First-principles data

[revPBE] Mg2SSe in Pmn21: lowest ω_opt(Γ) (< 0 if imaginary) = 69.97 cm^-1
[MACE-MPA-0 (machine-learned potential)] Ag2BiSbO6 in R3, no. 146 (remark: doubtful: it relaxed to a cell whose proportions differ from the given one's by over 8%): lowest ω_opt(Γ) (< 0 if imaginary) = 55.24 cm^-1